Simulation summary

Formula, Symmetry, System, Theory, Result
HoPtAl (101), "Pnma, #62", terminated by HoPt over Ho, DFT-r2SCAN, surface energy 1.4 J/m²
Mg₅ZnO₆, "C2/m, #12", V(Zn) defect, DFT-HSE06, transition level above valence band (-1/-2) 0.70 eV; transition level below conduction band (-1/-2) 4.80 eV
ordered Hf₀.₅Zr₀.₅O₂, "Pc, #7", "(Si(Hf) + Al(Zr)) complex, ordered alloy structure", DFT-HSE06, transition level above valence band (0/-1) 1.12 eV; transition level below conduction band (0/-1) 4.46 eV
YSbSe₃, "P2₁/m, #11", -, r2SCAN+rVV10 with HSE06 band edges, p type limit above valence band 0.01 eV; n type limit below conduction band 0.37 eV